Rh8H7 (Fm-3m) by DFT-PBEsol => bulk modulus 263 GPa
Li2HoYTe4(01-12) surface (P-3m1) by r2SCAN+rVV10 => surface energy 0.58 J/m2
CuAsS2 (R-3) by r2SCAN+rVV10 => volume 20.1 Å³/atom
Ti5Fe2Ru8Sn2Si3(31-1) surface (C2/m), ISPIN = 1 by r2SCAN+rVV10 => surface energy 2.98 J/m2
orthorhombic BaNi2P4(211) surface, ISPIN = 1 by DFT-r2SCAN => surface energy 0.68 J/m2
Hf3Pt2CuInSn2 (P3m1) by DFT-r2SCAN => bulk modulus 138 GPa
CaRe2O8 (P-3m1) by r2SCAN+rVV10 => volume 15.4 Å³/atom
rock-salt ZnO(100) surface (Fm-3m) by DFT-r2SCAN => ionization energy 5.23 eV; vs experiment: ZnO (P63mc): ionisation energy = 7.82 eV (photothreshold)
CsTa2O5F (I-4m2) by DFT-r2SCAN => bulk modulus 113 GPa
Tl2ThBr6 (C2/c) by HSEsol => calculated band gap 3.96 eV
CsNaMnAs2O6 (Pc) by r2SCAN+U => largest atomic moment 4.01 μB, magnetisation 0.00 T, lead of parallel spins over the best other order -2 meV per magnetic atom
Ba3ZnO4 (I-43d) by r2SCAN, with faces that a learned potential relaxed and DFT didn't => formation energy of a 5 nm particle, from slabs that a learned potential relaxed and DFT didn't -2.323 eV per atom